Simulation summary

With ωB97M-V/SMD//B3LYP-D4, we obtain for the first transition state in the aqueous cleavage of the Al-O bond of [Al(OH)3-OSi(OH)3]⁻ (a cluster model of a silicate of Al) by HF with H3O⁺ (3 further explicit waters, etchant at 1 mol/L, its parts already together, a path on which the metal first binds the new group; at this point: Al-F forms) a WBI(Al–O_leaving) of 0.59, an IAO-derived charge of the aluminum center of 1.55 e, an IAO-derived partial atomic charge on the O being displaced of -1.07 e and a Wiberg bond index (WBI) for the incipient Al–F bond of 0.12.
Calculations on the third transition state in the aqueous cleavage of the Al-O bond of Al(OH)2(H2O)-OAl(OH)2(H2O) (a cluster model of Al2O3) by HO2⁻ (keeping its O-O bond) (3 further explicit waters, etchant at 1 mol/L, a path on which the metal first binds the new group; at this point: 3 H transfers) with ωB97M-V/SMD//B3LYP-D4 yield a WBI(Al–O_leaving) of 0.61, an IAO-derived charge of the aluminum center of 1.51 e and an IAO-derived partial atomic charge on the O being displaced of -1.11 e.
Calculations on the second transition state in the aqueous cleavage of the Al-O bond of Al(OH)2(H2O)-OSi(OH)3 (a cluster model of a silicate of Al) by F⁻ (3 further explicit waters, etchant at 1 mol/L, a path on which the metal first binds the new group; at this point: 2 H transfers) with ωB97M-V/SMD//B3LYP-D4 yield a WBI(Al–O_leaving) of 0.36, an IAO-derived charge of the aluminum center of 1.48 e and an IAO-derived partial atomic charge on the O being displaced of -1.01 e.
With ωB97M-V/SMD//B3LYP-D4, we obtain for the third intermediate in the aqueous cleavage of the Al-O bond of Al(OH)2(H2O)-OSi(OH)3 (a cluster model of a silicate of Al) by H2O2 (keeping its O-O bond) (3 further explicit waters, etchant at 1 mol/L, a path on which the metal first binds the new group; at this point: with the bond whole and a new group other than water on the metal) a WBI(Al–O_leaving) of 0.33, an IAO-derived charge of the aluminum center of 1.49 e and an IAO-derived partial atomic charge on the O being displaced of -0.87 e.
Calculations on the third transition state in the aqueous cleavage of the Al-O bond of Al(OH)2(H2O)-OSi(OH)3 (a cluster model of a silicate of Al) by H2PO4⁻ (3 further explicit waters, etchant at 1 mol/L, a path on which the metal first binds the new group; at this point: Al-O breaks) with ωB97M-V/SMD//B3LYP-D4 yield a WBI(Al–O_leaving) of 0.14, an IAO-derived charge of the aluminum center of 1.51 e and an IAO-derived partial atomic charge on the O being displaced of -0.89 e.
With ωB97M-V/SMD//B3LYP-D4, we obtain for the first intermediate in the aqueous cleavage of the Al-O bond of Al(OH)2(H2O)-OSi(OH)3 (a cluster model of a silicate of Al) by HF2⁻ (3 further explicit waters, etchant at 1 mol/L, a path on which the metal first binds the new group; at this point: with the bond whole and a new group other than water on the metal) a WBI(Al–O_leaving) of 0.61, an IAO-derived charge of the aluminum center of 1.60 e, an IAO-derived partial atomic charge on the O being displaced of -1.07 e and a Wiberg index of the Al–F bond just formed of 0.56.
Calculations on the first transition state for cleavage of the Al–O bond in the Al2O3 cluster model Al(OH)2(H2O)-OAl(OH)2(H2O) by H2PO4⁻ in aqueous solution (3 further explicit waters, etchant at 1 mol/L, a path on which the metal first binds the new group; at this point: Al-O forms) with ωB97M-V/SMD//B3LYP-D4 yield a WBI(Al–O_leaving) of 0.43, an IAO-derived charge of the aluminum center of 1.54 e, an IAO-derived partial atomic charge on the O being displaced of -0.91 e and a Wiberg bond index (WBI) for the incipient Al–O bond of 0.15.
Calculations on the second transition state in the aqueous cleavage of the Al-O bond of Al(OH)F(H2O)-OAl(OH)2(H2O) (a cluster model of Al2O3) by H2O2 (keeping its O-O bond) (3 further explicit waters, etchant at 1 mol/L, a path on which the metal first binds the new group; at this point: 3 H transfers) with ωB97M-V/SMD//B3LYP-D4 yield a WBI(Al–O_leaving) of 0.36, an IAO-derived charge of the aluminum center of 1.47 e and an IAO-derived partial atomic charge on the O being displaced of -0.89 e.